FeIr3Al4 [I4/mmm, No. 139], 57Fe nuclear gamma resonance (NGR) spectrum; r2SCAN meta-GGA; Fe isomer shift relative to α-Fe 0.43 mm/s; quadrupolar splitting for Fe 0.10 mm/s; V_zz(Fe) 0.62 ×10²¹ V/m²; quadrupole asymmetry parameter for iron 0.00
TbFe4P12 [Im-3], 57Fe Mössbauer spectrum; r2SCAN meta-GGA; Fe isomer shift relative to α-Fe 0.00 mm/s; quadrupolar splitting for Fe 0.61 mm/s; V_zz(Fe) 3.67 ×10²¹ V/m²; quadrupole asymmetry parameter for iron 0.00
Tl3Fe2Se4 [C2/m, No. 12], 57Fe nuclear gamma resonance (NGR) spectrum; r2SCAN+rVV10; Fe isomer shift relative to α-Fe 0.38 mm/s; quadrupolar splitting for Fe 0.89 mm/s; V_zz(Fe) 5.00 ×10²¹ V/m²; quadrupole asymmetry parameter for iron 0.67; spin magnetic moment in the Fe atomic sphere 3.29 Bohr magnetons
C6H6BrFeNO3S2 [P21/c, No. 14], 57Fe nuclear gamma resonance (NGR) spectrum; r2SCAN+rVV10; Fe isomer shift relative to α-Fe -0.14 mm/s; quadrupolar splitting for Fe 0.47 mm/s; V_zz(Fe) 2.79 ×10²¹ V/m²; quadrupole asymmetry parameter for iron 0.29
TiFeRhAl [F-43m], 57Fe Mössbauer spectrum; r2SCAN meta-GGA; Fe isomer shift relative to α-Fe 0.20 mm/s; quadrupolar splitting for Fe 0.00 mm/s
TiNbMnFe [F-43m, No. 216], 57Fe nuclear gamma resonance (NGR) spectrum; r2SCAN meta-GGA; Fe isomer shift relative to α-Fe -0.28 mm/s; quadrupolar splitting for Fe 0.00 mm/s
TaFeRuGa [F-43m], 57Fe Mössbauer spectrum; r2SCAN meta-GGA; Fe isomer shift relative to α-Fe 0.31 mm/s; quadrupolar splitting for Fe 0.00 mm/s
C12H11FeNO5S [P-1, No. 2], 57Fe nuclear gamma resonance (NGR) spectrum; r2SCAN+rVV10; Fe isomer shift relative to α-Fe -0.14 mm/s; quadrupolar splitting for Fe -0.55 mm/s; V_zz(Fe) -3.05 ×10²¹ V/m²; quadrupole asymmetry parameter for iron 0.69
ReFeP [Pnma, No. 62], 57Fe nuclear gamma resonance (NGR) spectrum; r2SCAN meta-GGA; Fe isomer shift relative to α-Fe 0.18 mm/s; quadrupolar splitting for Fe 0.32 mm/s; V_zz(Fe) 1.66 ×10²¹ V/m²; quadrupole asymmetry parameter for iron 0.97
C9H11BBrF4FeO2Sb [P-1, No. 2], 57Fe nuclear gamma resonance (NGR) spectrum; r2SCAN+rVV10; Fe isomer shift relative to α-Fe -0.04 mm/s; quadrupolar splitting for Fe 1.56 mm/s; V_zz(Fe) 9.26 ×10²¹ V/m²; quadrupole asymmetry parameter for iron 0.28
NdFe4P12 [Im-3, No. 204], 57Fe nuclear gamma resonance (NGR) spectrum; r2SCAN meta-GGA; Fe isomer shift relative to α-Fe 0.02 mm/s; quadrupolar splitting for Fe 0.48 mm/s; V_zz(Fe) 2.89 ×10²¹ V/m²; quadrupole asymmetry parameter for iron 0.00
Fe2PtCl8 [C2/m, No. 12], 57Fe nuclear gamma resonance (NGR) spectrum; r2SCAN+rVV10; Fe isomer shift relative to α-Fe 0.32 mm/s; quadrupolar splitting for Fe 1.49 mm/s; V_zz(Fe) 8.11 ×10²¹ V/m²; quadrupole asymmetry parameter for iron 0.81; spin magnetic moment in the Fe atomic sphere 3.73 Bohr magnetons
La3FeSn [Pm-3m], 57Fe Mössbauer spectrum; r2SCAN meta-GGA; Fe isomer shift relative to α-Fe -0.34 mm/s; quadrupolar splitting for Fe 0.00 mm/s
CsFeAlH6 [P312, No. 149], 57Fe nuclear gamma resonance (NGR) spectrum; r2SCAN meta-GGA; Fe isomer shift relative to α-Fe 0.08 mm/s; quadrupolar splitting for Fe 0.53 mm/s; V_zz(Fe) 3.21 ×10²¹ V/m²; quadrupole asymmetry parameter for iron 0.00
C14H14FeO7 [P21, No. 4], 57Fe nuclear gamma resonance (NGR) spectrum; r2SCAN+rVV10; Fe isomer shift relative to α-Fe -0.18 mm/s; quadrupolar splitting for Fe -1.31 mm/s; V_zz(Fe) -7.44 ×10²¹ V/m²; quadrupole asymmetry parameter for iron 0.61
Na3FeH7 [P42/mnm, No. 136], 57Fe nuclear gamma resonance (NGR) spectrum; r2SCAN meta-GGA; Fe isomer shift relative to α-Fe -0.10 mm/s; quadrupolar splitting for Fe -1.17 mm/s; V_zz(Fe) -6.97 ×10²¹ V/m²; quadrupole asymmetry parameter for iron 0.23
Zr5FeRh2 [Pbam, No. 55], 57Fe nuclear gamma resonance (NGR) spectrum; r2SCAN meta-GGA; Fe isomer shift relative to α-Fe -0.70 mm/s; quadrupolar splitting for Fe 2.37 mm/s; V_zz(Fe) 13.8 ×10²¹ V/m²; quadrupole asymmetry parameter for iron 0.43
CaFeCoC2 [I-4m2, No. 119], 57Fe nuclear gamma resonance (NGR) spectrum; r2SCAN meta-GGA; Fe isomer shift relative to α-Fe -0.07 mm/s; quadrupolar splitting for Fe 0.42 mm/s; V_zz(Fe) 2.53 ×10²¹ V/m²; quadrupole asymmetry parameter for iron 0.00
FeGeSe [P21/c], 57Fe Mössbauer spectrum; r2SCAN meta-GGA; Fe isomer shift relative to α-Fe 0.34 mm/s; quadrupolar splitting for Fe 1.63 mm/s; V_zz(Fe) 8.59 ×10²¹ V/m²; quadrupole asymmetry parameter for iron 0.95
C6H12FeN8O8 [P-1, No. 2], 57Fe nuclear gamma resonance (NGR) spectrum; r2SCAN+rVV10; Fe isomer shift relative to α-Fe 0.38 mm/s; quadrupolar splitting for Fe 0.84 mm/s; V_zz(Fe) 4.96 ×10²¹ V/m²; quadrupole asymmetry parameter for iron 0.29
Cu3FeS8 [R-3, No. 148], 57Fe nuclear gamma resonance (NGR) spectrum; r2SCAN meta-GGA; Fe isomer shift relative to α-Fe 0.39 mm/s; quadrupolar splitting for Fe 0.14 mm/s; V_zz(Fe) 0.82 ×10²¹ V/m²; quadrupole asymmetry parameter for iron 0.00
Hf6FePt2 [Amm2, No. 38], 57Fe nuclear gamma resonance (NGR) spectrum; r2SCAN meta-GGA; Fe isomer shift relative to α-Fe -0.59 mm/s; quadrupolar splitting for Fe 0.89 mm/s; V_zz(Fe) 4.94 ×10²¹ V/m²; quadrupole asymmetry parameter for iron 0.70
HfTi3Fe4 [P4/mmm], 57Fe Mössbauer spectrum; r2SCAN meta-GGA; Fe isomer shift relative to α-Fe -0.24 mm/s; quadrupolar splitting for Fe -0.01 mm/s; V_zz(Fe) -0.044 ×10²¹ V/m²; quadrupole asymmetry parameter for iron 0.62
C3H5F6FeN4O3P [P-1], 57Fe Mössbauer spectrum; r2SCAN+rVV10; Fe isomer shift relative to α-Fe -0.09 mm/s; quadrupolar splitting for Fe -0.14 mm/s; V_zz(Fe) -0.74 ×10²¹ V/m²; quadrupole asymmetry parameter for iron 0.90